Relaxed structures from a DFT study of these cases:
- the reaction La* + Cl* + CF3COOH(g) → La(CF3COO)* + HCl(g) at a top La atom (originally bonded to 8 Cl) on LaCl3(10-10)
- the reaction La(CF3COO)* + 2 Cl* → La vacancy + LaCl2(CF3COO)(g) at a top La atom (originally bonded to 8 Cl) on LaCl3(10-10)
- the reaction La* + 3 Cl* → La vacancy + LaCl3(g) at a top La atom (originally bonded to 8 Cl) on LaCl3(10-10)
- the reaction La* + 3 Cl* + CF3COOH(g) → La vacancy + LaCl2(CF3COO)(g) + HCl(g) at a top La atom (originally bonded to 8 Cl) on LaCl3(10-10)
- the etch reaction LaCl3(s) + CF3COOH(g) → LaCl2(CF3COO)(g) + HCl(g) of bulk LaCl3 (P63/m)
- a top La atom (originally bonded to 8 Cl) carrying 1 CF3COO (the surface has 1 Cl fewer) on LaCl3(10-10)

They can include metastable forms and reference structures, such as a clean host or a free molecule. Learned potentials proposed many of the starting structures, and made any amorphous part.

A slab (2 C, 71 Cl, 3 F, 24 La and 2 O atoms), relaxed in r2SCAN+rVV10 with the first 24 atoms held:
102
Lattice="14.9225 0 0 7.4612 13.1115 0 0 0 32.5" pbc="T T F"
Cl 4.605 1.092 6.001
Cl 12.065 1.092 6
Cl 4.604 5.463 6
Cl 12.065 5.463 6
Cl 12.065 9.834 6
Cl 19.526 9.833 6.001
Cl 1.692 1.092 7.381
Cl 9.152 1.092 7.381
Cl 9.153 5.463 7.381
Cl 16.614 5.463 7.381
Cl 9.153 9.833 7.381
Cl 16.614 9.833 7.381
La 3.735 3.277 7.649
La 11.196 3.277 7.649
La 11.196 7.648 7.649
La 18.657 7.647 7.649
La 11.196 12.018 7.649
La 18.657 12.018 7.649
Cl 6.613 3.278 7.957
Cl 14.074 3.277 7.956
Cl 6.613 7.648 7.957
Cl 14.074 7.648 7.956
Cl 14.074 12.018 7.957
Cl 21.535 12.018 7.956
Cl 4.501 1.09 9.485
Cl 11.956 1.092 9.481
Cl 4.496 5.459 9.486
Cl 11.958 5.467 9.486
Cl 11.962 9.835 9.484
Cl 19.418 9.833 9.481
La 7.433 1.087 9.774
La 14.885 1.088 9.769
La 7.426 5.462 9.764
La 14.888 5.464 9.764
La 7.424 9.837 9.77
La 14.895 9.838 9.774
Cl 1.931 3.272 9.97
Cl 9.398 3.275 9.972
Cl 9.393 7.653 9.97
Cl 16.859 7.651 9.972
Cl 9.394 12.018 9.969
Cl 16.863 12.018 9.97
Cl 6.294 3.261 11.383
Cl 13.735 3.276 11.374
Cl 6.274 7.649 11.375
Cl 13.755 7.664 11.383
Cl 13.761 12.018 11.393
Cl 21.191 12.018 11.385
Cl 1.143 1.071 12.474
Cl 8.653 1.074 12.494
Cl 8.624 5.472 12.454
Cl 16.086 5.454 12.453
Cl 8.604 9.854 12.474
Cl 16.114 9.851 12.494
Cl 5.527 1.076 13.892
Cl 12.957 1.099 13.873
Cl 5.518 5.437 13.857
Cl 12.98 5.488 13.857
Cl 12.988 9.849 13.892
Cl 20.419 9.826 13.875
La 7.489 3.277 14.083
La 14.937 3.276 14.062
La 7.476 7.649 14.063
La 14.951 7.648 14.083
La 7.43 12.018 14.118
La 14.956 12.018 14.118
Cl 2.944 3.232 14.34
Cl 10.416 3.343 14.337
Cl 17.878 7.583 14.338
Cl 10.404 7.693 14.341
Cl 10.389 12.018 14.37
Cl 17.833 12.018 14.6
Cl 0.8 1.082 15.902
Cl 8.304 1.136 15.932
Cl 15.755 5.44 15.868
Cl 8.293 5.484 15.869
Cl 8.261 9.844 15.903
Cl 15.764 9.789 15.932
La 3.7 1.072 16.199
La 11.202 1.253 16.218
La 3.714 5.39 16.18
La 11.175 5.535 16.18
La 18.663 9.672 16.221
La 11.162 9.852 16.2
Cl 5.753 3.26 16.473
Cl 13.237 3.345 16.468
Cl 5.776 7.58 16.468
Cl 13.214 7.664 16.473
Cl 13.225 12.018 16.499
Cl 20.555 12.02 16.545
Cl 2.82 3.226 17.84
Cl 10.281 7.698 17.841
Cl 10.307 3.456 17.854
Cl 17.768 7.467 17.855
Cl 10.291 12.018 17.856
O 10.489 0.025 18.114
O 17.953 10.902 18.112
C 17.755 12.02 18.631
F 15.873 11.611 19.976
C 17.157 11.992 20.06
F 9.745 0.075 20.641
F 17.808 11.115 20.826

A slab (2 C, 71 Cl, 3 F, 24 La and 2 O atoms), relaxed in r2SCAN+rVV10 with the first 24 atoms held:
102
Lattice="14.9225 0 0 7.4612 13.1115 0 0 0 32.5" pbc="T T F"
Cl 4.605 1.092 6.001
Cl 12.065 1.092 6
Cl 4.604 5.463 6
Cl 12.065 5.463 6
Cl 12.065 9.834 6
Cl 19.526 9.833 6.001
Cl 1.692 1.092 7.381
Cl 9.152 1.092 7.381
Cl 9.153 5.463 7.381
Cl 16.614 5.463 7.381
Cl 9.153 9.833 7.381
Cl 16.614 9.833 7.381
La 3.735 3.277 7.649
La 11.196 3.277 7.649
La 11.196 7.648 7.649
La 18.657 7.647 7.649
La 11.196 12.018 7.649
La 18.657 12.018 7.649
Cl 6.613 3.278 7.957
Cl 14.074 3.277 7.956
Cl 6.613 7.648 7.957
Cl 14.074 7.648 7.956
Cl 14.074 12.018 7.957
Cl 21.535 12.018 7.956
Cl 4.5 1.094 9.485
Cl 11.957 1.092 9.481
Cl 4.5 5.459 9.485
Cl 11.957 5.463 9.483
Cl 11.958 9.837 9.485
Cl 19.418 9.831 9.485
La 7.433 1.094 9.776
La 14.887 1.093 9.768
La 7.432 5.458 9.773
La 14.886 5.462 9.767
La 7.427 9.833 9.766
La 14.888 9.836 9.768
Cl 1.931 3.277 9.969
Cl 9.401 3.275 9.972
Cl 9.397 7.648 9.969
Cl 16.855 7.646 9.97
Cl 9.394 12.022 9.969
Cl 16.859 12.02 9.972
Cl 6.303 3.274 11.395
Cl 13.732 3.276 11.384
Cl 6.289 7.641 11.38
Cl 13.739 7.65 11.378
Cl 13.754 12.029 11.39
Cl 21.2 12.02 11.377
Cl 1.157 1.101 12.467
Cl 8.647 1.092 12.495
Cl 8.65 5.461 12.478
Cl 16.076 5.451 12.466
Cl 8.629 9.842 12.458
Cl 16.087 9.83 12.464
Cl 5.546 1.104 13.905
Cl 12.974 1.078 13.891
Cl 5.532 5.45 13.883
Cl 12.967 5.475 13.878
Cl 20.44 9.819 13.865
Cl 12.982 9.854 13.873
La 7.52 3.283 14.11
La 14.919 3.276 14.088
La 14.938 7.647 14.072
La 7.488 7.651 14.077
La 7.48 12.021 14.072
La 14.956 12.018 14.097
Cl 17.872 7.615 14.343
Cl 2.944 3.272 14.361
Cl 10.421 7.694 14.35
Cl 10.416 12.048 14.354
Cl 17.876 11.977 14.362
Cl 10.411 3.263 14.466
Cl 0.821 1.099 15.897
Cl 8.304 5.5 15.904
Cl 15.74 5.453 15.891
Cl 15.754 9.807 15.879
Cl 8.295 9.852 15.878
Cl 8.327 1.091 15.968
La 11.193 0.97 16.246
La 3.711 1.106 16.201
La 3.711 5.445 16.19
La 11.189 5.571 16.216
La 18.636 9.774 16.188
La 11.176 9.879 16.193
Cl 5.767 3.283 16.487
Cl 13.16 3.284 16.487
Cl 5.759 7.634 16.471
Cl 13.224 7.694 16.479
Cl 13.225 12.03 16.483
Cl 20.683 11.973 16.474
O 10.318 3.809 17.634
Cl 2.836 3.277 17.849
Cl 17.753 7.6 17.841
Cl 10.277 7.759 17.847
Cl 17.744 11.86 17.847
Cl 10.296 12.051 17.847
O 11.107 1.92 18.515
C 10.961 3.154 18.493
F 12.118 5.154 18.969
C 11.654 4.014 19.577
F 12.68 3.412 20.144
F 10.785 4.391 20.512

A slab (2 C, 71 Cl, 3 F, 24 La and 2 O atoms), relaxed in r2SCAN+rVV10 with the first 24 atoms held:
102
Lattice="14.9225 0 0 7.4612 13.1115 0 0 0 32.5" pbc="T T F"
Cl 4.605 1.092 6.001
Cl 12.065 1.092 6
Cl 4.604 5.463 6
Cl 12.065 5.463 6
Cl 12.065 9.834 6
Cl 19.526 9.833 6.001
Cl 1.692 1.092 7.381
Cl 9.152 1.092 7.381
Cl 9.153 5.463 7.381
Cl 16.614 5.463 7.381
Cl 9.153 9.833 7.381
Cl 16.614 9.833 7.381
La 3.735 3.277 7.649
La 11.196 3.277 7.649
La 11.196 7.648 7.649
La 18.657 7.647 7.649
La 11.196 12.018 7.649
La 18.657 12.018 7.649
Cl 6.613 3.278 7.957
Cl 14.074 3.277 7.956
Cl 6.613 7.648 7.957
Cl 14.074 7.648 7.956
Cl 14.074 12.018 7.957
Cl 21.535 12.018 7.956
Cl 4.499 1.095 9.484
Cl 11.958 1.091 9.481
Cl 4.499 5.458 9.485
Cl 11.957 5.463 9.484
Cl 11.957 9.837 9.484
Cl 19.42 9.832 9.488
La 7.432 1.095 9.771
La 14.886 1.093 9.776
La 7.433 5.458 9.77
La 14.884 5.458 9.766
La 7.426 9.836 9.772
La 14.888 9.836 9.762
Cl 1.929 3.274 9.972
Cl 9.404 3.274 9.967
Cl 16.855 7.642 9.969
Cl 9.398 7.652 9.968
Cl 9.391 12.026 9.976
Cl 16.86 12.02 9.967
Cl 6.308 3.274 11.39
Cl 13.724 3.271 11.393
Cl 6.297 7.635 11.378
Cl 13.742 7.653 11.37
Cl 13.751 12.028 11.377
Cl 21.195 12.031 11.4
Cl 1.126 1.114 12.496
Cl 8.65 1.086 12.478
Cl 16.074 5.445 12.466
Cl 8.663 5.451 12.467
Cl 8.629 9.844 12.466
Cl 16.096 9.835 12.454
Cl 12.966 5.488 13.839
Cl 5.529 1.103 13.885
Cl 5.547 5.441 13.876
Cl 20.448 9.795 13.853
Cl 12.974 9.859 13.851
Cl 12.975 1.108 13.988
La 7.537 3.272 14.101
La 14.894 3.305 14.109
La 7.509 7.635 14.075
La 14.948 7.661 14.056
La 7.468 12.012 14.101
La 14.947 12.02 14.08
Cl 17.879 7.61 14.335
Cl 10.457 3.242 14.422
Cl 2.933 3.279 14.365
Cl 10.436 7.667 14.35
Cl 17.883 11.977 14.362
Cl 10.391 12.051 14.364
Cl 8.283 1.062 15.923
Cl 0.806 1.151 15.924
Cl 8.342 5.475 15.891
Cl 15.747 5.461 15.891
Cl 8.311 9.819 15.886
Cl 15.765 9.817 15.871
La 3.713 1.104 16.196
O 13.2 3.629 16.243
La 3.732 5.442 16.184
La 11.247 5.5 16.191
La 18.647 9.766 16.175
La 11.182 9.852 16.185
La 11.16 0.951 16.279
Cl 13.247 7.702 16.431
Cl 5.777 3.279 16.47
Cl 5.771 7.618 16.462
Cl 20.678 11.884 16.471
Cl 13.214 12.015 16.468
C 13.244 3.023 17.36
O 13.091 1.811 17.545
Cl 10.358 3.318 17.8
Cl 17.766 7.6 17.834
Cl 10.347 7.678 17.841
Cl 10.29 12.041 17.832
Cl 2.875 3.279 17.86
Cl 17.741 11.891 17.875
F 12.907 5.142 18.393
C 13.519 3.922 18.593
F 14.819 4.155 18.72
F 13.051 3.418 19.715

A slab (2 C, 71 Cl, 3 F, 24 La and 2 O atoms), relaxed in r2SCAN+rVV10 with the first 24 atoms held:
102
Lattice="14.9225 0 0 7.4612 13.1115 0 0 0 32.5" pbc="T T F"
Cl 4.605 1.092 6.001
Cl 12.065 1.092 6
Cl 4.604 5.463 6
Cl 12.065 5.463 6
Cl 12.065 9.834 6
Cl 19.526 9.833 6.001
Cl 1.692 1.092 7.381
Cl 9.152 1.092 7.381
Cl 9.153 5.463 7.381
Cl 16.614 5.463 7.381
Cl 9.153 9.833 7.381
Cl 16.614 9.833 7.381
La 3.735 3.277 7.649
La 11.196 3.277 7.649
La 11.196 7.648 7.649
La 18.657 7.647 7.649
La 11.196 12.018 7.649
La 18.657 12.018 7.649
Cl 6.613 3.278 7.957
Cl 14.074 3.277 7.956
Cl 6.613 7.648 7.957
Cl 14.074 7.648 7.956
Cl 14.074 12.018 7.957
Cl 21.535 12.018 7.956
Cl 4.499 1.096 9.485
Cl 11.957 1.092 9.484
Cl 4.499 5.46 9.484
Cl 11.958 5.464 9.481
Cl 11.959 9.835 9.488
Cl 19.418 9.829 9.484
La 7.434 1.097 9.77
La 14.885 1.097 9.766
La 7.432 5.46 9.771
La 14.885 5.462 9.776
La 7.428 9.83 9.762
La 14.887 9.831 9.772
Cl 1.929 3.28 9.972
Cl 9.404 3.281 9.967
Cl 9.399 7.647 9.967
Cl 16.853 7.64 9.976
Cl 9.394 12.024 9.969
Cl 16.859 12.015 9.969
Cl 6.308 3.281 11.39
Cl 13.725 3.285 11.393
Cl 6.29 7.639 11.377
Cl 13.734 7.636 11.4
Cl 13.759 12.032 11.378
Cl 21.204 12.013 11.37
Cl 1.152 1.11 12.466
Cl 8.663 1.104 12.467
Cl 16.048 5.441 12.496
Cl 8.651 5.47 12.477
Cl 8.635 9.831 12.453
Cl 16.091 9.822 12.466
Cl 12.967 1.067 13.838
Cl 5.548 1.114 13.876
Cl 5.529 5.452 13.884
Cl 20.436 9.808 13.851
Cl 12.988 9.872 13.852
Cl 12.976 5.449 13.988
La 7.537 3.283 14.1
La 14.893 3.251 14.11
La 7.486 7.647 14.079
La 14.93 7.655 14.1
La 7.488 12.006 14.055
La 14.97 12.032 14.074
Cl 17.897 11.999 14.349
Cl 10.42 12.056 14.335
Cl 2.934 3.276 14.365
Cl 10.459 3.314 14.421
Cl 17.854 7.616 14.362
Cl 10.423 7.69 14.362
Cl 0.826 1.094 15.891
Cl 8.343 1.08 15.891
Cl 15.729 5.405 15.924
Cl 8.284 5.493 15.921
Cl 8.304 9.85 15.871
Cl 15.773 9.848 15.885
La 3.732 1.114 16.183
La 11.247 1.054 16.189
O 13.203 2.925 16.243
La 3.714 5.452 16.194
La 18.644 9.814 16.184
La 11.186 9.901 16.175
La 11.163 5.604 16.28
Cl 20.709 11.964 16.429
Cl 5.778 3.277 16.47
Cl 5.754 7.652 16.467
Cl 13.217 7.783 16.473
Cl 13.233 12.048 16.464
C 13.247 3.531 17.361
O 13.093 4.742 17.547
Cl 10.359 3.237 17.799
Cl 17.752 7.626 17.831
Cl 17.808 11.988 17.839
Cl 10.304 12.068 17.834
Cl 2.876 3.278 17.859
Cl 10.279 7.775 17.875
F 12.907 1.411 18.391
C 13.52 2.629 18.593
F 14.82 2.394 18.72
F 13.053 3.133 19.715

A molecule (2 C, 2 Cl, 3 F, 1 La and 2 O atoms), relaxed in r2SCAN+rVV10:
10
pbc="F F F"
La -0.516 -1.354 -1.805
Cl 1.302 -1.986 -3.525
Cl -2.92 -2.239 -2.111
O -0.275 0.804 -0.7
C 0.112 0.245 0.362
C 0.446 1.166 1.558
F -0.654 1.836 1.925
F 1.38 2.054 1.199
F 0.892 0.475 2.601
O 0.233 -1 0.495
